First-principles data

- zinc-blende AlP, Ni interstitial defect (Ni_i): DFT (r2SCAN) nearest-neighbour Ni–P distance, charge state +2 2.33 Å, nearest-neighbour Ni–P distance, charge state +1 2.31 Å